Calculated properties

compound & space group & theory & ΔE_mix vs. P63mc SnS2 and P63mc ZrS2 [meV per atom] \\
\hline
monoclinic Zr3SnS8 & #8 & r2SCAN+D3(BJ) & 33.00 \\